First-principles data

compound  symmetry  theory  result
Y4C2As  Cmcm  r2SCAN  per-atom electron population of the occupied Y(4d) states 1.9; per-atom electron population of the occupied C(2p) states 3.4; EF-referenced center of mass of the occupied C 2p partial DOS -1.64 eV; per-atom electron population of the occupied As(4s) states 1.5; EF-referenced center of mass of the occupied As 4s partial DOS -10.98 eV; per-atom electron population of the occupied As(4p) states 4.0
MgSc2Y  P4mm  r2SCAN  N_4d(EF) of Y in states/(eV·Y atom) 0.95; N_3d(EF) of Sc in states/(eV·Sc atom) 0.88
InIr3Ti2  P4/mmm  r2SCAN  mean Bader charge on titanium atoms 1.58 e; mean Bader charge on iridium atoms -1.29 e; mean Bader charge on indium atoms 0.72 e
AlSc3Ge2  Immm  r2SCAN  mean Bader charge on scandium atoms 1.44 e; mean Bader charge on aluminum atoms 0.08 e; mean Bader charge on germanium atoms -2.21 e